Within HSE06 ΔSCF on r2SCAN+rVV10 geometries, Ge(111) with a full monolayer of H, one bound to each top Ge atom (remark: a 3p hole stands in for the 3d one) is found to have a core-level Ge 3d5/2 binding energy (interior line, about 4 Å deep, from the vacuum level, calibrated to one measured line) of 33.82 eV.
Within PBEsol ΔSCF on r2SCAN+rVV10 geometries, a Ge atom (in Ge2H5; bonded to 2 H and Ge, and to 3 Cu of the surface) of reacted Ge2H6 (split into Ge2H5 (on Cu) and H (on Cu)) on clean Cu(111) (surface coverage 1.14 nm⁻²) (remark: its lab check passed, but had no case like this; a 3p hole stands in for the 3d one; other products may be lower) is found to have a core-level Ge 3d5/2 binding energy (from the Fermi level, calibrated to one measured line) of 29.39 eV.
Within PBEsol ΔSCF on r2SCAN+rVV10 geometries, a Ge atom (in Cl2Ge; bonded to 2 Cl, and to Si of the surface) of reacted GeCl4 (split into Cl2Ge (on Si) and 2 × Cl (on Si)) on clean Si(100)-p(2×2) with buckled dimers (surface coverage 0.85 nm⁻²) (remark: its lab check passed, but had no case like this; a 3p hole stands in for the 3d one; other products may be lower; less sure, as electrons probably drifted into a level that the hole pulls down) is found to have a core-level Ge 3d5/2 binding energy (from the vacuum level of the adsorbate-free surface, calibrated to one measured line) of 35.64 eV.
Within RPBE ΔSCF on r2SCAN+rVV10 geometries, a Ge atom (in Cl2Ge; bonded to 2 Cl, and to O and Ru of the surface) of reacted GeCl4 (split into Cl2Ge (on O and Ru) and 2 × Cl (on Ru)) on (0001) face of ruthenium with 25% of its hcp hollows filled by oxygen in a 2×2 superstructure (surface coverage 0.99 nm⁻²) (remark: its lab check passed, but had no case like this; a 3p hole stands in for the 3d one; other products may be lower) is found to have a core-level Ge 3d5/2 binding energy (from the Fermi level, calibrated to one measured line) of 30.11 eV.
Within PBEsol ΔSCF on r2SCAN+rVV10 geometries, a Ge atom (bonded to 2 H, and to O of the surface) of intact adsorbed GeH2 on hydroxyl-terminated α-Al2O3(0001) at a bridging OH coverage of 15.3 nm⁻² (surface coverage 0.73 nm⁻²) (remark: its lab check passed, but had no case like this; a 3p hole stands in for the 3d one) is found to have a core-level Ge 3d5/2 binding energy (from the vacuum level of the adsorbate-free surface, calibrated to one measured line) of 34.03 eV.
Within r2SCAN ΔSCF on r2SCAN+rVV10 geometries, a Ge atom (bonded to 2 Cl, and to O of the surface) of intact adsorbed GeCl2 on α-cristobalite SiO2 (101) with silanol number αOH = 4.9 nm⁻² (single silanols) (surface coverage 0.61 nm⁻²) (remark: its lab check passed, but had no case like this; a 3p hole stands in for the 3d one) is found to have a core-level Ge 3d5/2 binding energy (from the vacuum level of the adsorbate-free surface, calibrated to one measured line) of 37.32 eV.
A surface Ge atom (bonded to 3 Si, and to Si of the adsorbate; 0.4 Å below the adsorbate-free surface's top heavy atom) beside reacted SiMe2(NMe2)2 (split into C4H12NSi (on Ge and Si) and C2H6N (on Si)) on bare Si0.5Ge0.5(100), with buckled dimers (p(2×2)) (coverage 0.82 per nm²) was studied in HSE06 ΔSCF on r2SCAN+rVV10 geometries (remark: its lab check passed, but had no case like this; one random arrangement of the alloy; a 3p hole stands in for the 3d one; other products may be lower), where its core-level Ge 3d5/2 binding energy (from the vacuum level of the adsorbate-free surface, calibrated to one measured line) equals 34.10 eV and its core-level Ge 3d5/2 binding-energy shift (relative to the substrate's own line) equals 0.16 eV.
Within PBEsol ΔSCF on r2SCAN+rVV10 geometries, a Ge atom (bonded to 4 Cl, and to N of the surface) of intact adsorbed GeCl4 on β-Si3N4(0001) (6.0 NH2/nm², 6.0 NH/nm²) (surface coverage 0.67 nm⁻²) (remark: its lab check passed, but had no case like this; a 3p hole stands in for the 3d one; a bond of the surface opens) is found to have a core-level Ge 3d5/2 binding energy (from the vacuum level of the adsorbate-free surface, calibrated to one measured line) of 35.28 eV.